First-principles data

1. Mg2AgAlSe4 [I-42m], +1.6% biaxial strain in the (001) plane: HSE06 calculated direct band gap 2.858 eV, ΔE vs. the undeformed cell 1.952 meV per atom, average in-plane normal stress (+ tensile, − compressive) 0.763 GPa